## hydroxylated wurtzite ZnO(0001), with 5.6 bridging OH per nm², reaction OH* + EtOH → OEt* + H2O (surface group's replacement), 1.08 nm² cell
HSE06-D3(BJ)//r²SCAN+rVV10 results
remark: not checked against measurements; the polar slab has an unscreened field; the product isn't quite the equation's
reaction energy ΔE, separated reactants → separated products: -0.16 eV
E_rxn with the gaseous product still adsorbed, relative to the separated reactants: -1.27 eV
energy cost of desorbing the gaseous product from the surface: 1.11 eV

## hydroxylated monoclinic HfO2(-111), with 2.3 terminal OH and 2.3 bridging OH per nm², reaction O-Hf(NMe2)3* + O → O-HfO(NMe2)2* + NMe2 (ligand's substitution by a radical; following O-H* + Hf(NMe2)4 → O-Hf(NMe2)3* + HNMe2; the grafted Hf is bonded to two O of the surface), 1.31 nm² cell
HSE06-D3(BJ)//r²SCAN+rVV10 results
remark: not checked against measurements
reaction energy ΔE, separated reactants → separated products: -0.82 eV

## surface reaction MoO2Br_ads → MoOBr_ads + O_ads on tetragonal MoSi2(110) terminated by both Mo and Si atoms
RPBE//rev-vdW-DF2 results
remark: this method puts whole depositions too far uphill
reaction energy with each species adsorbed separately: -0.19 eV

## AlN(0001), θ(F) = 0.75 ML with respect to top Al, etch step *AlF + HCl(g) → *AlF-Cl + H (on 1 N), where Cl is shared with Al (HCl splitting its H-Cl bond), at a site with one Al that starts bonded to F at 1.67, N at 1.91, N at 1.93 and N at 1.93 Å, 1.00 nm² cell
HSE06-D3(BJ)//r²SCAN+rVV10 results
remark: not checked against measurements; other bonds change too; the polar slab has an unscreened field; the product isn't quite the equation's
product energy minus the sum of the isolated reactant energies: -0.55 eV

## the reaction cyclo[C(O)CCH2CHCHCHCHCH]* → cyclo[C(O)CCH2CHCHCCHCH]* + H* on Rh(100)
optB88-vdW//rev-vdW-DF2 results
remark: not checked against measurements
reaction energy with each species adsorbed separately: -0.17 eV

## hydroxylated β-Ga2O3(010), with 5.8 terminal OH and 5.8 bridging OH per nm², reaction O-H* + SiCl4 → O-SiCl3* + HCl (first ligand exchange), 1.37 nm² surface cell
HSE06-D3(BJ)//r²SCAN+rVV10 results
remark: not checked against measurements
overall reaction energy ΔE (isolated reactants → isolated products): -0.78 eV
E_rxn at the preferred site among those considered (non-interacting reactants to non-interacting products): -0.86 eV
net energy change for adsorption plus surface reaction, starting from separated reactants and excluding product desorption: -1.16 eV
ΔE for desorption of the volatile product: 0.38 eV

## step NiHCl* + H* → NiCl* + H2* on NiAl(100) with Al termination
r²SCAN+rVV10//rev-vdW-DF2 results
remark: this method puts whole depositions too far uphill
reaction energy with each species adsorbed separately: 1.43 eV

## reaction Zr(CH3)Cp2* → ZrCp2* + CH3* on Si-terminated ZrSi2(021) (axes c < a < b)
optB88-vdW//rev-vdW-DF2 results
remark: this method puts whole depositions too far uphill
reaction energy with each species adsorbed separately: -1.13 eV